First-principles data

Formula  Space group  Case  Functional  net spin magnetisation per cell [Bohr magnetons]
TlMo₂O₂Cl₇  P-1, triclinic  neutral Tl_Mo (5-fold site), cell size N_atoms = 24  GGA-PBEsol  1